First-principles data

## Ta2WMo2C5 (space group P3m1), Fe substituting for W, 1 in 4
GGA-PBEsol results
lattice constant a: 2.934 Å
c: 14.14 Å
mean dopant-site bond length (CN = 6): 2.155 Å
relative variation of the volume per atom: -1.044 %

## Sn3SiC4 (space group P-43m), neutral Sn-on-Si antisite, 32-atom cell
PBE0@PBE results
calculated widest band gap in the vicinity of the Fermi level: 2.866 eV
calculated E$_{gap}$ (HOMO-LUMO): 2.866 eV